compound & symmetry & system & functional & remark & result \\
\hline
ordered CuI0.25Cl0.75 & P-43m & - & PBEsol & - & formation energy per atom -0.4 eV per atom \\
Cd3Se2Te & P3m1 & bismuth incorporated on the tellurium sublattice, substituted fraction x = 1/4 & HSE06 & doubtful & cell spin magnetic moment 0.015 μ_B; max. atomic spin moment ms 0.005 μ_B \\
LaLuO3 & P3m1 & - & PBE & - & wavenumber of the lowest-lying optical phonon at the Brillouin zone centre (negative if imaginary) 93.94 cm^-1; orientationally averaged electronic relative permittivity εr,∞ 4.498; mean long-wavelength refractive index 2.121; signed birefringence (nε − nω) -0.043 \\
β-HgS(110) & F-43m & 14.6 Å slab & PBEsol & - & nearest-neighbor distance averaged over all atoms 2.504 angstrom; slab thickness between the outermost nuclei 12.81 angstrom; min. internuclear distance 2.468 angstrom \\
α-Ga2O3(0001) & - & 4.5 Å slab & revPBE & doubtful: it includes the strain energy of another functional's geometry & surface energy 1.2 J/m2 \\
ZrTi2S6 & P-3m1 & bromine incorporated on the sulfur sublattice (site 2 of 3), dopant: Br, 16.7% & LDA & doubtful & cell spin magnetic moment 0.000 μ_B; max. atomic spin moment ms 0.000 μ_B \\
Li4In3GaSe8 & R3m & - & MACE-MPA-0+D3(BJ) (machine-learned potential) & - & Voigt–Reuss–Hill shear modulus 13.67 GPa; modulus of elasticity (Hill average) 36.55 GPa; C11 63.76 GPa; C12 32.03 GPa; C13 21.05 GPa; C33 61.41 GPa \\
W3MoS3Se5 & P3m1 & - & PBE+D3(BJ) & - & unit cell dimension a 3.230 angstrom; cell length c 25.07 angstrom \\
AlOCl & Pmmn & free-standing 2D crystal, 2-layer-thick film & HSE06@PBE & - & electron affinity χ 1.6 eV \\
MoW2GeSi5 & Cm & - & LDA (VWN) & - & theoretical band gap 0.0 eV \\
MnP-type NiSi & Pnma & (010) surface, 10.2 Å film & PBE & - & surface energy 1.8 J/m2 \\
Te2Se & C2 & - & PBEsol & - & unit cell dimension a 7.230 angstrom; b 4.236 angstrom; cell length c 5.680 angstrom \\